Simulation summary

r2SCAN meta-GGA gives Al6CuNi5 (Immm) a bulk elastic modulus of 141 GPa.
DFT (PBEsol) gives Pb₂Sn₂SeTe₃ (R3̄m) a bulk elastic modulus of 48 GPa.
MACE-MPA-0 (machine-learned potential) gives SrTa₂S₆ (P3̄1m) a bulk elastic modulus of 44 GPa.
PET-MAD-S 1.6 (machine-learned potential) gives MgZnSn (P63mc) a bulk elastic modulus of 55 GPa.
MACE-MPA-0+D3(BJ) (machine-learned potential) gives Y₄Se₃SCl₄ (Fmm2) a bulk elastic modulus of 27 GPa.
PET-OMAD-S (machine-learned potential) gives SrCa₄CdS₆ (C2/m) a bulk elastic modulus of 60 GPa.
DFT (PBEsol) gives Li₂CuAs (F4̄3m) a bulk elastic modulus of 69 GPa.
DFT (PBEsol) predicts that LaMo₂Si₂C (P4/mmm) has a bulk elastic modulus of 180 GPa.
DFT (PBEsol) gives WCuAl (Imma) a bulk elastic modulus of 218 GPa.
MACE-MPA-0 (machine-learned potential) predicts that CdHg3Sn4Se4 (P3m1) (remark: doubtful: it relaxed to a cell whose proportions differ from the given one's by over 8%) has a bulk elastic modulus of 15 GPa.
r2SCAN meta-GGA predicts that HfV₃C₄ (Pm3̄m) has a bulk elastic modulus of 287 GPa.
PET-MAD-S 1.6 (machine-learned potential) gives Na₂LiInCl₆ (R3) a bulk elastic modulus of 16 GPa.
HSE06 hybrid DFT predicts that Ca₂CdZn₂Te₅ (I4̄m2) has a bulk elastic modulus of 36 GPa.
DFT (PBEsol) gives KLiZnTe₂ (I4̄m2) a bulk elastic modulus of 24 GPa.
DFT (PBEsol) predicts that Fr₂NaInF₆ (Fm3̄m) has a bulk elastic modulus of 37 GPa.
DFT (PBEsol) predicts that WRu₂Si (P4/mmm) has a bulk elastic modulus of 314 GPa.
DFT (PBEsol) gives Zn₄CdS₃Te₂ (P1) a bulk elastic modulus of 62 GPa.
PET-OMAD-S (machine-learned potential) gives MgZn₃STe₃ (Pmm2) a bulk elastic modulus of 48 GPa.
PET-OMat-S (machine-learned potential) predicts that Sc₃Ru₃BP₂ (P6̄2m) has a bulk elastic modulus of 175 GPa.
r2SCAN+D3(BJ) predicts that Sb3AsO4F4 (P1) (remark: doubtful: it relaxed to a cell whose proportions differ from the given one's by over 8%) has a bulk elastic modulus of 14 GPa.
DFT (PBEsol) gives HfRuAl₂ (F4̄3m) a bulk elastic modulus of 163 GPa.
DFT (PBEsol) predicts that Li2ScBiTe4 (P2/m) has a bulk elastic modulus of 36 GPa.
PET-OMAD-S (machine-learned potential) predicts that ordered Hf₀.₅Zr₀.₅Ge (P4/mmm) has a bulk elastic modulus of 116 GPa.
DFT (PBEsol) gives Mg₂Hg₃Zn₃Te₈ (P3m1) a bulk elastic modulus of 42 GPa.